Computed values

CuAu-I ordered InGaAs₂ (P4̄m2, #115), complex of a Sn atom occupying an In lattice site and a C atom occupying an As lattice site, In and Ga in alternate (001) planes (the real alloy is mostly random), charge 0, Cs symmetry by PBEsol at r2SCAN's lattice → mean bond length d_C–Ga from the defect C to its 2 nearest Ga atoms (64-atom host supercell, 1×1×1 k-mesh) 2.072 Å